Computed values

When a Ga atom (bonded to 5 O; to 4 O without the defect; 3.02 Å from the defect) at an O vacancy with one H 3.9 Å away (charge -1; as H on metal; the missing O was bonded to 1 In and 2 Ga; the metals nearest to the vacant site are In at 1.4 Å, Ga at 1.7 Å, Zn at 2.2 Å, Ga at 2.8 Å and Zn at 3.6 Å) in amorphous In-Ga-Zn oxide (In:Ga:Zn = 1:2:1) is calculated with DFT-r2SCAN (remark: not checked against measurements; a learned potential made the glass; metals trap two of the electrons, and in HSE06 such forms are almost never as stable as charge +1; without the cell's charged background, about 0.2 eV higher per unit of positive charge; with the core hole its sign may differ), the Ga 1s XPS binding energy shift (initial-state approximation) referenced to the mean of all Ga sites in the defect-free film is 0.00 eV and the initial-state Ga 1s core-level shift (CLS) from the same atom's binding energy in the pristine structure is 0.18 eV. When an In atom (bonded to 5 O; 3.65 Å from the defect) at an O vacancy holding one H (charge +1; as H on metal; the missing O was bonded to 2 In and 2 Zn; nearest metals Zn at 1.9 Å, In at 2.2 Å, In at 2.4 Å, Zn at 2.7 Å and Zn at 3.6 Å) in amorphous In-Zn oxide (In:Zn = 1:5) is calculated with DFT-r2SCAN (remark: such values missed their lab check, which had only other elements; a learned potential made the glass), the ¹¹⁵In quadrupolar coupling constant C_Q is 324 MHz and the ηQ is 0.65. When the (La_Ca + v_F) complex in CaF2 (Fm-3m, cubic) (charge 0, atom: F with 3 Ca at 2.39 Å and 1 La at 2.42 Å, 2.4 Å from the defect) is calculated with r2SCAN ΔSCF (remark: such values missed their lab check, which had only other elements), the binding-energy shift of the F 1s photoemission peak from its position in the defect-free material is 0.23 eV, the initial-state F 1s binding-energy shift with respect to the pristine crystal is 0.49 eV and the core-hole screening component of the fluorine 1s XPS chemical shift vs. the defect-free crystal is -0.26 eV. When a vacant O site near the interface of SiO2 on both polar faces of Al0.25Ga0.75N (5.9 Å into the amorphous SiO2 from interface 1, the metal face, (0001), of Al0.25Ga0.75N against SiO2, total charge 0, reaction: among the atoms of Si-Si + H2, a step that breaks H-H and forms Si-H and Si-H) is calculated with RPBE + transition-state theory with a kT/h prefactor (remark: one path at one site in one model; a more direct path may be much lower; may include a change elsewhere in the stack; not checked against measurements), the log10(k_reverse [s⁻¹]) at 125 °C, incl. ZPE is -41.1 and the log10(k_reverse [s⁻¹]) at 400 °C, incl. ZPE is -18.8. We ran TASK on tin substituting for gallium near the interface of amorphous HfO2 on amorphous InGaZnO4 (within non-crystalline InGaZnO4, 1.2 Å from interface no. 1) (remark: one site in one model; shallow levels aren't counted; includes a wider rearrangement of the stack) and found that its only stable charge state within the gap of amorphous InGaZnO4 is 1 e. When a single Cr adatom on Au(111) is calculated with r2SCAN+rVV10, the d(ad–Au), shortest, most stable site is 2.65 Å, the vertical distance above the outermost atom of the clean surface, at the minimum-energy site is 1.99 Å, the Bader charge at the preferred adsorption site is 0.76 e, the absolute Hirshfeld spin moment of the adatom at its most stable site is 4.53 μ_B and the energy of the hcp hollow relative to the fcc hollow is 0.021 eV. When iodine-assisted abstraction BH3* + I* → BH2* + HI* on Mo(110) precovered with 6.2 I per nm² (A = 1.12 nm²) is calculated with harmonic transition-state theory on r2SCAN+rVV10//rev-vdW-DF2 (remark: the same calculation in rev-vdW-DF2 missed its lab check on clean surfaces' barriers; the barrier may be too high, as the path starts above the reactants' lowest state), the log10 of the forward rate constant in s⁻¹ at 200 °C, per site at unit coverages is -7.9, the log10 of the forward rate constant in s⁻¹ at 300 °C, per site at unit coverages is -4.0, the log10 of the forward rate constant in s⁻¹ at 400 °C, per site at unit coverages is -1.3 and the lg(k_rev/s⁻¹) at 300 °C, site-normalised, unit coverages is 10.9. When the (W_In + O_i) complex in cubic In2O3 (charge +1, C1 symmetry, local vibrational mode: the highest of 5, mainly a stretch of W-O) is calculated with HSE06 at r2SCAN's lattice (remark: its lab check passed, but had no case like this), the harmonic vibrational frequency is 870 cm⁻¹. We ran HISS on Si on Hf's site next to a vacancy of O in HfZrO4 (Pc) (on the O site with 2 Hf + 1 Zr neighbours at a mean 2.11 Å, net spin 0 μB at charge 0 and 1 μB at charge -1, in a metastable form at charge -1) (remark: it has rearranged away from the named sites; such barriers missed their lab check, and real ones can be far lower) and found that its classical e⁻ capture barrier (CCD curve crossing, q_initial = 0) is 0.01 eV and its electron capture barrier from Marcus theory (initial charge state 0) is 0.01 eV. When N on O's site in α-Al2O3 (R-3c) (net spin 1 μB at charge +4 and 0 μB at charge +3) is calculated with HISS (remark: it has rearranged away from the named sites; the same atoms are lower as another defect; an unsure charge correction), the mass-weighted displacement ΔQ between charge states +4 and +3 is 1.93 amu^½ Å and the maximum ionic displacement between the +4 and +3 charge states is 0.23 Å. When the reaction N2H4* → 2 NH2* on Ru(10-15) precovered with 1.2 dmpd per nm² (1.69 nm² cell, dmpd: 2,4-dimethylpentadienyl) is calculated with rev-vdW-DF2 (remark: this method missed its lab check on clean surfaces' barriers; the clean surface's cell may differ in width), the transition-state destabilisation relative to the clean surface, both energies referenced to the gas (positive = less stable) is 0.49 eV. We ran DFT-r2SCAN on the (Sb_Ge + Sn_Ge) complex in diamond-cubic Ge (at the measured lattice, charge +1, atom: Sn with 3 Ge at 2.58 Å and 1 Sb at 2.76 Å, part of the defect) and found that its QTAIM atomic charge of Sn in the ground state is 0.32 e. When those unreacted Si-H bonds that were held in place (7 per cell) around the step Si-H* + AlMe3 → Si-AlMe2* + CH4 on Si(100)-(2×1):H with one H bonded to each Si of every dimer (simulation cell of 1.2 nm²) is calculated with finite-field PBEsol (remark: not checked against measurements; each bond is taken as a local mode), the ΣI_IR of their stretches (before the step, E ∥ surface normal) is 95 km/mol. When an O atom (bonded to O, and to Ga of the surface) of intact adsorbed O3 on bare In0.5Ga0.5As (110) substrate (coverage 0.69 × 10¹⁴ cm⁻²) is calculated with r2SCAN ΔSCF on r2SCAN+rVV10 geometries (remark: not checked against measurements; the alloy is an ordered stand-in; at best metastable, as a reacted form is lower), the initial-state (IS) contribution to the O 1s core-electron binding energy (CEBE) shift from O bound to another O atom in gaseous O3 is -2.60 eV. We ran PBEsol on HSE06 geometries on the (Al_Zr + N_O) complex in m-ZrO2 (charge -1, spin 1/2, on the O site with 3 Zr at a mean 2.09 Å, about C1 symmetry, nucleus: Al with 5 O at 1.86 to 2.10 Å and 1 N at 2.00 Å, part of the defect, 2.0 Å from the atom with the most spin) (remark: this charge is never the stable one; the isotropic part lacks core polarization) and found that its ²⁷Al isotropic hyperfine coupling constant is -31.7 MHz and its b(²⁷Al) = (A∥ − A_iso)/2 is 0.69 MHz. We ran DFT-PBEsol on the band of the O-H stretch of hydrogen-bonded OH bonded to two Hf (2 modes per cell) at the reacting site before the step O-H* + ZrCl4 → O-ZrCl3* + HCl on hydroxylated monoclinic HfO2(-111), with 2.3 terminal OH and 2.3 bridging OH per nm² (1.3 nm² cell) and found that its average length of the stretching bonds is 1.029 Å.